Calculated properties

| Formula | System | Functional | Remark | C-H bond distance [Å] | Interatomic distance of the C-N bond (substrate to adsorbate) [Å] |
|---|---|---|---|---|---|
| SiO$_2$(101) (α-cristobalite, 4.9 Si–CH$_3$ nm⁻²) | surface C atom (bonded to 3 H, and to N of the adsorbate; 1.9 Å above the adsorbate-free surface's top heavy atom) beside reacted N2O (turned into CH3N2O (with CH3 from the slab, on Si)), surface concentration Γ = 0.61 nm⁻² | r2SCAN+rVV10 | other products may be lower | 1.09 | 1.46 |